Computed values

formula, symmetry, system, theory, mean nearest-neighbour (NN) distance of tungsten for a coordination number of 12 [Å]
intermetallic TaWRh4Ni2, Amm2, periodic 1/1 multilayer, r²SCAN, 2.678